First-principles data

gold aluminum telluride AuAlTe2 in I-42d, No. 122
functional: DFT-HSE06
formation energy per atom: -0.41 eV atom⁻¹

Ta-Mo-Co compound Ta5Mo4Co in P4/mmm, No. 123
functional: DFT-PBEsol
formation energy per atom: -0.17 eV atom⁻¹

SrHSBr in P63mc, No. 186
functional: PET-OMAD-S (machine-learned potential)
formation energy per atom: -1.44 eV atom⁻¹

In4Ag2AsPTe4 in C222, No. 21
functional: LAK
remark: doubtful: it includes the strain energy of another functional's geometry
formation energy per atom: -0.41 eV atom⁻¹

B2CS in I-42d, No. 122
functional: DFT-PBEsol
formation energy per atom: -0.25 eV atom⁻¹

K2TlCl3 in Immm
functional: rVV10+SOC
formation energy per atom: -1.81 eV atom⁻¹

NaK2Cs3P3H3 in R3, No. 146
functional: DFT-HSE06
formation energy per atom: -0.34 eV atom⁻¹

MgSc2Zn in P4mm
functional: PET-OMAD-S (machine-learned potential)
formation energy per atom: -0.13 eV atom⁻¹

ordered PtSn0.25Ge0.75Se in P1, No. 1
functional: PET-OMat-S (machine-learned potential)
formation energy per atom: -0.54 eV atom⁻¹

ordered Sc2Si0.5Ge1.5O7 in P1, No. 1
functional: SevenNet-0 (machine-learned potential)
formation energy per atom: -2.73 eV atom⁻¹

mu-phase Ni6Ta7
functional: DFT-r2SCAN
formation energy per atom: -0.26 eV atom⁻¹

CdCu2GeSe2S2 in Fmm2, No. 42
functional: DFT-HSE06
remark: doubtful: it includes the strain energy of another functional's geometry
formation energy per atom: -0.49 eV atom⁻¹